{"compound": "bare monoclinic HfO2(-111)", "system": "F atom (in C5HF6O2; bonded to C; F-C 1.34 Å; one of 3 alike) of reacted hexafluoroacetylacetone (enol) (split into C5HF6O2 (on Hf) and H (on O)), coverage 0.76 per nm²", "method": "PBEsol ΔSCF on r²SCAN+rVV10 geometries", "remark": "not checked against measurements; other products may be lower", "core-level F 1s binding-energy shift (relative to F bonded to C in gaseous Hhfac, F-C 1.35 Å) [eV]": -0.95}